{"formula": "YZrAs2", "sg": "R-3m, rhombohedral", "xc": "r²SCAN", "average Bader charge of Y [e]": 1.75, "average Bader charge of Zr [e]": 1.74, "average Bader charge of As [e]": -1.75}
{"formula": "HfZr2AgN", "sg": "P4/mmm, tetragonal", "xc": "r²SCAN", "average Bader charge of Hf [e]": 1.28, "average Bader charge of Zr [e]": 1.36, "average Bader charge of Ag [e]": -1.85, "average Bader charge of N [e]": -2.15}
{"formula": "Ca12MgAg5", "sg": "Immm, orthorhombic", "xc": "r²SCAN", "ΔEf [eV/atom]": -0.19}
{"formula": "ScCo4In", "sg": "P63mc", "xc": "r²SCAN", "plasma frequency [eV]": 3.12, "root-mean-square Fermi velocity [×10⁵ m/s]": 2.28, "ρ0 × λ [×10⁻¹⁶ Ω m²]": 13.6, "ωp,min [eV]": 2.76, "largest intraband plasma frequency [eV]": 3.29, "ρλ along the most favorable axis [×10⁻¹⁶ Ω m²]": 12.0}
{"formula": "ScRh3As2", "sg": "C2/m, monoclinic", "xc": "r²SCAN", "average Bader charge of Sc [e]": 1.67, "average Bader charge of Rh [e]": -0.41, "average Bader charge of As [e]": -0.23}
{"formula": "La4SiPSe2", "sg": "P2/m, monoclinic", "xc": "r2SCAN+rVV10", "V/N [Å3/atom]": 28.7}
{"formula": "NdOs2Si2", "sg": "I4/mmm, tetragonal", "xc": "r²SCAN", "plasma frequency [eV]": 4.75, "root-mean-square Fermi velocity [×10⁵ m/s]": 5.63, "ρ0 × λ [×10⁻¹⁶ Ω m²]": 13.3, "ωp,min [eV]": 4.04, "largest intraband plasma frequency [eV]": 5.91, "ρλ along the most favorable axis [×10⁻¹⁶ Ω m²]": 9.36}
{"formula": "MgPtIn", "sg": "P-62m, hexagonal", "xc": "r²SCAN", "Re εr at 633 nm wavelength": -16, "ε2 at 633 nm": 16}
{"formula": "CsK2Ca2Cl7", "sg": "I4/mmm", "xc": "r2SCAN + spin-orbit coupling", "spin splitting of the valence band [meV]": 0.00, "valence-band spin-splitting strength αv [eV Å]": 0.00, "spin-splitting energy ΔE (CB) [meV]": 0.00, "spin-splitting strength α in the conduction band [eV Å]": 0.00}
{"formula": "KLu2CuS4", "sg": "Cmcm, orthorhombic", "xc": "r²SCAN", "ΔEf [eV/atom]": -1.87}
{"formula": "CsAt2", "sg": "I4/mmm, tetragonal", "xc": "r2SCAN+rVV10", "ΔEf [eV/atom]": -1.07}
{"formula": "Cu8Au3", "sg": "C2/m, monoclinic", "xc": "r²SCAN", "average Bader volume per Cu atom [Å3]": 11.4, "average Bader volume per Au atom [Å3]": 18.1}
{"formula": "La4Pt3", "sg": "R-3c, rhombohedral", "xc": "r²SCAN", "unscreened Drude plasma frequency ħω_p [eV]": 2.05, "lowest plasmon excitation energy [eV]": 2.60, "extent of the optically clear region above the plasmon energy [eV]": 0.00, "plasmonic figure of merit −ε′/ε″ at 633 nm": 0.57, "solar absorptance αs (opaque) [%]": 42, "visible transmittance T_vis at a film thickness of 10 nm [%]": 42}
{"formula": "MnNi6Ge", "sg": "P4/mmm", "xc": "r²SCAN", "average Bader charge of Mn [e]": 0.69, "average Bader charge of Ni [e]": -0.15, "average Bader charge of Ge [e]": 0.18}
{"formula": "CsIn2VCl6", "sg": "P2_1/c, monoclinic", "xc": "r2SCAN+U+rVV10", "Cs 5p orbital occupancy per atom": 6.0, "cesium 5p band centre (filled states only, valence band top at zero) [eV]": -8.23, "In 5s orbital occupancy per atom": 1.8, "indium 5s band centre (filled states only, valence band top at zero) [eV]": -2.69, "In 5p orbital occupancy per atom": 0.9, "V 3d orbital occupancy per atom": 3.4}
{"formula": "Co3NiAs12", "sg": "R-3, rhombohedral", "xc": "r²SCAN", "C15 [GPa]": 0.7}
{"formula": "C16H13FO3S", "sg": "P-1, triclinic", "xc": "r2SCAN+rVV10", "C 2p orbital occupancy per atom": 2.8, "carbon 2p band centre (filled states only, valence band top at zero) [eV]": -4.66, "H 1s orbital occupancy per atom": 0.7, "hydrogen 1s band centre (filled states only, valence band top at zero) [eV]": -5.27, "O 2p orbital occupancy per atom": 4.6, "oxygen 2p band centre (filled states only, valence band top at zero) [eV]": -3.92}
{"formula": "Heusler Li2CaSn", "xc": "r²SCAN", "imaginary part of the interband dielectric function at 0.5 eV": 7.4, "imaginary part of the interband dielectric function at 0.75 eV": 7.7, "imaginary part of the interband dielectric function at 1 eV": 8.0, "imaginary part of the interband dielectric function at 1.25 eV": 8.2, "imaginary part of the interband dielectric function at 1.5 eV": 8.7, "imaginary part of the interband dielectric function at 2 eV": 11}
{"formula": "Sr2NiNbO6", "sg": "I4/m, tetragonal", "xc": "HSE06", "max. abs. magnetic moment per Ni atom (within atomic spheres) [μB]": 0.91}
{"formula": "Zr6RhBi", "sg": "Pm-3, cubic", "xc": "r²SCAN", "CIE L*": 85, "color coordinate a*": 4, "CIELAB b*": 8, "CIELAB chroma": 8}
{"formula": "Ba3Au3Zn8", "sg": "C2/m, monoclinic", "xc": "r²SCAN", "plasma frequency [eV]": 3.51, "root-mean-square Fermi velocity [×10⁵ m/s]": 5.56, "ρ0 × λ [×10⁻¹⁶ Ω m²]": 24.3, "ωp,min [eV]": 2.17, "largest intraband plasma frequency [eV]": 4.56, "ρλ along the most favorable axis [×10⁻¹⁶ Ω m²]": 15.4}
{"formula": "ScPd9Bi2", "sg": "P4/mmm", "xc": "r²SCAN", "unscreened Drude plasma frequency ħω_p [eV]": 2.83, "lowest bare plasma energy over all polarisations [eV]": 2.21, "plasmonic figure of merit −ε′/ε″ at 633 nm": 0.03, "solar absorptance αs (opaque) [%]": 39, "visible transmittance T_vis at a film thickness of 10 nm [%]": 15, "hyperbolic bandwidth [eV]": 0.00}
{"formula": "Sc4Co3Pt", "sg": "Pmmm, orthorhombic", "xc": "r²SCAN", "bulk modulus [GPa]": 113}
{"formula": "CaPdIn2", "sg": "Cmcm, orthorhombic", "xc": "r²SCAN", "ΔEf [eV/atom]": -0.71}
{"formula": "Cu15Al4Ge", "sg": "P4/mmm, tetragonal", "xc": "r²SCAN", "average Bader volume per Cu atom [Å3]": 13.3, "average Bader volume per Al atom [Å3]": 7.2, "average Bader volume per Ge atom [Å3]": 14.8}
{"formula": "Sr2Rh2Ga3", "sg": "C2/m, monoclinic", "xc": "r²SCAN", "Sr 4d contribution to N(EF) in states per eV per Sr atom": 0.28, "Rh 4d contribution to N(EF) in states per eV per Rh atom": 0.35, "Ga 4s contribution to N(EF) in states per eV per Ga atom": 0.038, "Ga 4p contribution to N(EF) in states per eV per Ga atom": 0.36}
{"formula": "K2CdBr2F2", "sg": "I4/mmm, tetragonal", "xc": "r2SCAN+rVV10", "K 3p orbital occupancy per atom": 6.0, "potassium 3p band centre (filled states only, valence band top at zero) [eV]": -11.42, "Cd 4d orbital occupancy per atom": 10, "cadmium 4d band centre (filled states only, valence band top at zero) [eV]": -6.26, "Br 4p orbital occupancy per atom": 5.7, "bromine 4p band centre (filled states only, valence band top at zero) [eV]": -0.68}
{"formula": "EuMgPb2", "sg": "P4/mmm, tetragonal", "xc": "r²SCAN", "average Bader charge of Eu [e]": 1.15, "average Bader charge of Mg [e]": 1.14, "average Bader charge of Pb [e]": -1.14}
{"formula": "ScFe2P2", "sg": "I4/mmm, tetragonal", "xc": "r²SCAN", "C11 [GPa]": 377, "C12 [GPa]": 122, "C13 [GPa]": 104, "C33 [GPa]": 320, "C44 [GPa]": 118, "C66 [GPa]": 154}
{"formula": "Rb2CeCl6", "sg": "P-3m1, trigonal", "xc": "r2SCAN+rVV10", "E(VB) − E(VB−1) [eV]": 0.03}
{"formula": "CaMg3Ge2", "sg": "C2/m, monoclinic", "xc": "r²SCAN", "mean interband ε″ (800–2500 nm)": 18}
{"formula": "CrGeVO6", "sg": "P42nm", "xc": "r2SCAN+U", "ΔEf [eV/atom]": -2.16}